Computed values

Q: What does rVV10 give for C4H10F4PbS2 [P21/c] (remark: doubtful)?
A: The harmonic average of the effective mass of holes over crystal directions is 7.100 m₀.

Task: estimate the r²SCAN result for Pd2Ru3Sc6 [Immm].
Answer: E_form -0.7 eV per atom

Q: What does HSE06 give for ZrHgCu2S2Te2 [C2]?
A: The cell length a is 13.15 Å, the lattice parameter b is 5.906 Å, the cell length c is 5.921 Å, the theoretical density is 5.942 g cm⁻³, the average nearest-neighbor distance is 2.460 Å and the conventional-cell β is 116.2 deg.

Task: estimate the PBEsol result for Ni3Ba2P3 [Immm].
Answer: E_form -0.7 eV per atom

Q: What does PBEsol give for w-indium(III) nitride (+1.5% shear strain between [11-20] and [1-100])?
A: The strain energy Es is 0.574 meV atom⁻¹ and the τ is 0.790 GPa.

Q: What does MACE-MPA-0 (machine-learned potential) give for Cu3SbTe4 [P-43m]?
A: The softest optical mode frequency at q = 0 (negative if unstable) is 43.80 cm-1.

Task: estimate the optB86b-vdW result for Fe6In2SnPb3 [Imm2] (at 3 GPa) (remark: not the ground state).
Answer: magnetic moment 1.0 μ_B/atom

Task: estimate the LDA result for CuMgPI [Pmm2].
Answer: DOS within ~0.2 eV of EF 0.503 states/eV per atom and avg. Fermi velocity vF 3.243 10⁵ m/s